Calculated properties

tetragonal Ti2HfZn3 (No. 123)
functional: DFT-PBEsol
enthalpy of formation: -0.2 eV/atom

monoclinic Sn2HfGeAs4 (No. 8)
functional: DFT-PBEsol
enthalpy of formation: 0.0 eV/atom

ZrPt2S4Se2 (Cm)
functional: SCAN
remark: doubtful: it includes the strain energy of another functional's geometry
enthalpy of formation: -0.9 eV/atom

trigonal ordered Ga0.875Al0.125Te (No. 156)
functional: r2SCAN+D3(BJ)
enthalpy of formation: -0.4 eV/atom

monoclinic ThSe2Cl2 (No. 12)
functional: r2SCAN+D3(BJ)
enthalpy of formation: -1.9 eV/atom

TaTi2CN2 (Cm)
functional: DFT-HSE06
remark: doubtful: it includes the strain energy of another functional's geometry
enthalpy of formation: -1.0 eV/atom

SrAuCuGe2 (I-4m2)
functional: revTPSS
enthalpy of formation: -0.4 eV/atom

NiCuAl (Cmcm)
functional: DFT (LDA)
enthalpy of formation: -0.4 eV/atom

Zr3Ta6B2C (C2/m)
functional: AM05
remark: doubtful: it includes the strain energy of another functional's geometry
enthalpy of formation: -0.2 eV/atom

NbRhNi4 (F-43m)
functional: MS1
remark: doubtful: it includes the strain energy of another functional's geometry
enthalpy of formation: -0.3 eV/atom

orthorhombic MgZnAl (No. 63)
functional: PET-OMAD-S (machine-learned potential)
enthalpy of formation: 0.0 eV/atom

TaPtGa (P63/mmc)
functional: r2SCAN+rVV10
enthalpy of formation: -0.6 eV/atom

hexagonal BaCdGa (No. 194)
functional: DFT-HSE06
enthalpy of formation: -0.4 eV/atom

Co2Sn3Pb (Fmm2)
functional: DFT-r2SCAN
enthalpy of formation: 0.2 eV/atom

Cd3SSeTe (Cm)
functional: SevenNet-0 (machine-learned potential)
enthalpy of formation: -0.6 eV/atom

orthorhombic Co2FeSn3 (No. 65)
functional: SevenNet-0 (machine-learned potential)
remark: not the ground state
enthalpy of formation: -0.1 eV/atom